Simulation summary

crystal	symmetry	system	functional	remark	result
α-AlF3(11-20)	-	reaction AlI2* + F* + HI(g) → AlI3* + HF(g) at a top Al atom (originally bonded to 5 F), 1.39 nm² cell	RPBE//r²SCAN+rVV10	not checked against measurements; a state may be metastable	energy change on ligand uptake 1.39 eV
amorphous In-Zn oxide (In:Zn = 2:1)	-	In atom (neighbours O at 2.01, 2.15, 2.35, 2.36 and 2.50 Å; H at 1.76 Å; nearest metal Zn at 3.07 Å; 1.76 Å from the defect) at an O vacancy holding one H (charge -1; as H on metal; the missing O was bonded to 3 In and 1 Zn; nearest metals In at 1.9 Å, In at 2.1 Å, In at 2.6 Å, Zn at 2.7 Å and In at 2.9 Å)	r²SCAN ΔSCF	not checked against measurements; a learned potential made the glass; it may ionize in a larger cell; metals trap two of the electrons, and in HSE06 such forms are almost never as stable as charge +1; without the cell's charged background, about 0.2 eV higher per unit of positive charge	EB(In 3d) − ⟨EB(In 3d, defect-free film)⟩ -0.25 eV
monoclinic ZrO2	P2_1/c	In_Zr, charge +1, spin 1, about C1 symmetry, nucleus: O with 3 Zr at 2.04 to 2.22 Å, 2.84 Å from the atom with the most spin	DD-PBE0 on HSE06 geometries	a lower, rearranged state exists	isotropic ¹⁷O hyperfine constant A_iso -2.74 MHz; uniaxial hyperfine constant b of the oxygen-17 nucleus (A∥ = a + 2b) -3.19 MHz; oxygen-17 quadrupole coupling constant (QCC) -1.25 MHz; spin density integrated over the atom's Voronoi cell 0.036 electrons
Sr/Ge co-substituted AlN in the layered hexagonal phase, kept flat, with cation-site fractions of 12.5% and 12.5%, respectively	-	relaxed lattice parameters and positions (zero stress), one Al36Sr6Ge6N48 SQS, no configurational averaging	HSE06 on r²SCAN+rVV10 geometries	not checked against measurements	energy above the wurtzite phase 339.8 meV per formula unit